DFT results

formula; symmetry; method; relative coherence contribution to the lattice thermal conductivity at 300 K (BTE, r2SCAN) [%]; ratio of the largest to the smallest principal lattice thermal conductivity at 300 K calculated with r2SCAN; lowest directional κL at 300 K (r2SCAN) [W m-1 K-1]; mean fractional phonon linewidth ⟨Γ/ω⟩ at T = 300 K from r²SCAN [%]; average κL at 300 K (BTE, r2SCAN) [W m-1 K-1]
Ta4InBi3O16; #1; Boltzmann equation in r²SCAN; 37.63; 1.2; 1.56; 3.9; 1.75